Q: What does WC give for TaSiC₂ (P6₃mc, #186) (remark: doubtful: it includes the strain energy of another functional's geometry)?
A: The formation energy is 0.1 eV/atom.

Task: estimate the TPSS result for TlGaSeTe (R3m) (remark: doubtful: it includes the strain energy of another functional's geometry).
Answer: formation energy -0.2 eV/atom

Task: estimate the DFT (r2SCAN) result for ordered Zn₀.₅Hg₀.₅S₀.₅Te₀.₅ (P3m1, #156).
Answer: mean atomic volume 27 Å3/atom

Task: estimate the MACE-MPA-0 (machine-learned potential) result for ordered Rb₀.₅Na₀.₅HO (Pm, #6).
Answer: mean atomic volume 18 Å3/atom

Task: estimate the PBE+D3(BJ) result for a sheet of InS.
Answer: a-axis length 3.867 Å, mean NN distance 2.533 Å and vertical height h between the lowest and highest atoms 5.190 Å

Task: estimate the DFT-PBEsol result for SrPtAs (P63/mmc) (remark: doubtful: it includes the strain energy of another functional's geometry).
Answer: formation energy -1.0 eV/atom

Q: What does SCAN give for HfSi2C3 (P63mc)?
A: The formation energy is -0.2 eV/atom.

Task: estimate the MACE-MPA-0+D3(BJ) (machine-learned potential) result for ordered Al₀.₅Ga₀.₅P (P4̄m2, #115) (2:2 superlattice).
Answer: θ_D^el 437.9 K

Q: What does PET-OMat-S (machine-learned potential) give for ordered PbSi₀.₅Ge₀.₅C₂ (P3m1, #156) (2:2 superlattice)?
A: The formation energy is 1.0 eV/atom.

Q: What does DFT (LDA) give for a sheet of ZrS₂ (two stacked monolayers, same orientation, sulfur above deeper-lying sulfur)?
A: The computed band gap is 0.8 eV.

Q: What does DFT-PBEsol give for PdNiGe2 (Pmc21)?
A: The electronic density of states near the Fermi level (within about 0.4 eV) is 0.324 states/eV per atom.

Task: estimate the revPBE result for BaNi₂As₂ (C2/m, #12).
Answer: electronic density of states near the Fermi level (within about 0.4 eV) 0.689 states/eV per atom

Q: What does DFT (r2SCAN) give for IrPt₂Cu₃ (P3m1, #156)?
A: The net magnetic moment μ is 0.2 μ_B/atom.

Task: estimate the DFT (LDA) result for ordered In₀.₂₅Ga₀.₂₅Al₀.₅As₀.₂₅P₀.₅Sb₀.₂₅ (Pm, #6) (2:2 superlattice) (remark: doubtful: the gap is so narrow that the bands may be inverted).
Answer: orientationally averaged effective hole mass (harmonic average) 0.156 m_0

Task: estimate the PET-OMAD-S (machine-learned potential) result for Y₂GaN₃ (P3̄m1, #164).
Answer: mean atomic volume 13 Å3/atom

Task: estimate the hybrid DFT (HSE06) result for a sheet of MoS₂ (2L, θ = 180°, S atop S).
Answer: electron affinity (EA) 4.0 eV

Q: What does hybrid DFT (HSE06) give for a sheet of MoSeTe?
A: The computed min. direct gap is 1.856 eV.

Q: What does DFT (LDA) give for a sheet of MoTe₂ (2L, θ = 0°, Te-over-hollow registry)?
A: The adhesion energy between the two layers is 0.218 J/m^2.

Task: estimate the hybrid DFT (HSE06) result for a sheet of SnS2 (two layers, turned 180°, S over a deeper S).
Answer: computed band gap 2.3 eV

Q: What does hybrid DFT (HSE06) give for a sheet of MoSSe (remark: doubtful)?
A: The ionisation energy is 6.4 eV.

Task: estimate the DFT-PBEsol result for Mn₂NiCuBiSb (Pmm2, #25) (1:1 superlattice).
Answer: net magnetic moment μ 1.4 μ_B/atom

Q: What does rev-vdW-DF2 give for ordered GeS₀.₂₅Se₀.₇₅ (Pm, #6)?
A: The electron band mass is 0.24 m_0.

Q: What does DFT-PBE give for ordered Hf₀.₅Zr₀.₅Ge₀.₅Si₀.₅O₄ (P2, #3) (2:2 superlattice)?
A: The mean atomic volume is 10 Å3/atom.

Task: estimate the DFT (r2SCAN) result for ordered Ba₀.₅Sr₀.₅Cl₂ (P4/mmm, #123) (1:1 superlattice).
Answer: bulk modulus K 35 GPa